DFT results

[rev-vdW-DF2 with spin-orbit coupling] 4L GaSe (AbbA/CaaC/AccA/CaaC), sites lettered from the bottom, anions in capitals (remark: not checked against measurements): fraction of the CBM probability density in layer 1 from the bottom = 21 %, fraction of the CBM probability density in layer 2 from the bottom = 29 %, fraction of the CBM probability density in layer 3 from the bottom = 29 %, fraction of the CBM probability density in layer 4 from the bottom = 22 %